DFT results

Compound & Case & Functional & Remark & Result \\
\hline
PH₃/Ta(110), clean surface & coverage 0.81 per nm², reacted: split into P (on Ta) and 3 × H (on Ta), 3 P-H bonds opened & rev-vdW-DF2 & - & d_min(P_ads-Ta_surf) 2.45 Å \\
NH₃-aided aqueous reaction of water with the SiO₂ model cluster Si(OSiH₃)F₂-OSiH₃ that breaks the Si–O bond & 3 added explicit waters, c(etchant) = 1 mol/L, along the associative path & LC-ωPBE-D3(BJ)/SMD//B3LYP-D4 & this method missed its lab check & activation free energy at 25 °C (largest rise from the reactants or any earlier minimum) 58.4 kJ/mol; log10 k (Eyring, per bond, k in s⁻¹, 25 °C, 1 M etchant) 2.6 \\
the gas-phase reaction Ni(Me-amd)2 → NiH(Me-amd) + CH3NC(CH3)NCH2 & Me-amd: N,N'-dimethylacetamidinate & CCSD(T)//PBE0-D3(BJ) & not checked against measurements; a large T1 diagnostic; a ground state's spin is unsure & molar reaction enthalpy at 298 K 304.6 kJ/mol \\
wurtzite BeO & S_O center & r²SCAN & - & unpaired-electron count n_unp at a net charge of +4 0.0; unpaired-electron count n_unp at a net charge of +3 1; unpaired-electron count n_unp at a net charge of +2 0.0; unpaired-electron count n_unp at a net charge of +1 1; unpaired-electron count n_unp at a net charge of 0 0.0; unpaired-electron count n_unp at a net charge of -2 0.0 \\